Calculated properties

CoPt3Al4 in R3 by TM (remark: doubtful: it includes the strain energy of another functional's geometry) => energy of mixing from PtAl and CoAl in the P213 structure 29.05 meV/atom
Co3PtAl4 in R3 by HSE06 hybrid DFT (remark: doubtful) => energy of mixing from PtAl and CoAl in the P213 structure -161.2 meV/atom